Simulation summary

## YZr5Zn6 in Immm
DFT (r2SCAN) results
average volume of yttrium atoms by Bader partitioning: 15.8 Å3
average volume of zirconium atoms by Bader partitioning: 17.4 Å3
average volume of zinc atoms by Bader partitioning: 20.8 Å3

## Na2SnBr5 in Cmcm
r2SCAN+rVV10 results
average volume of sodium atoms by Bader partitioning: 9.8 Å3
average volume of tin atoms by Bader partitioning: 18.8 Å3
average volume of bromine atoms by Bader partitioning: 41.4 Å3

## silver(I) tellurate (Ag2TeO4) in Fddd
DFT (r2SCAN) results
average volume of silver atoms by Bader partitioning: 18.7 Å3
average volume of tellurium atoms by Bader partitioning: 12.8 Å3
average volume of oxygen atoms by Bader partitioning: 14.4 Å3

## Fr2NaRhF6 in Fm-3m
DFT (r2SCAN) results
average volume of francium atoms by Bader partitioning: 33.9 Å3
average volume of sodium atoms by Bader partitioning: 9.0 Å3
average volume of rhodium atoms by Bader partitioning: 11.8 Å3
average volume of fluorine atoms by Bader partitioning: 14.3 Å3

## Sr2UF8 in C2/m
r2SCAN+U results
average volume of strontium atoms by Bader partitioning: 15.8 Å3
average volume of uranium atoms by Bader partitioning: 15.8 Å3
average volume of fluorine atoms by Bader partitioning: 13.1 Å3

## AgBi3O4Cl2 in Amm2
DFT (r2SCAN) results
average volume of silver atoms by Bader partitioning: 18.9 Å3
average volume of bismuth atoms by Bader partitioning: 19.6 Å3
average volume of oxygen atoms by Bader partitioning: 12.8 Å3
average volume of chlorine atoms by Bader partitioning: 27.7 Å3

## Ca3Ni7Pd2 in R-3m
DFT (r2SCAN) results
average volume of calcium atoms by Bader partitioning: 12.5 Å3
average volume of nickel atoms by Bader partitioning: 15.3 Å3
average volume of palladium atoms by Bader partitioning: 17.9 Å3

## LaIrSi2 in Cmcm
DFT (r2SCAN) results
average volume of lanthanum atoms by Bader partitioning: 20.9 Å3
average volume of iridium atoms by Bader partitioning: 24.3 Å3
average volume of silicon atoms by Bader partitioning: 16.3 Å3